Calculated properties

an O vacancy near the interface of SiO2 on Si3N4, 0.2 Å into the amorphous Si3N4 from interface 1 by hybrid DFT (HSE06) (remark: one site in one model; shallow levels aren't counted; the carrier is trapped on other atoms nearby) -> preferred charge state for a Fermi level at the valence band top of amorphous Si3N4 0.00 e, stable defect charge for the Fermi level at the bottom of the conduction band of amorphous Si3N4 -1 e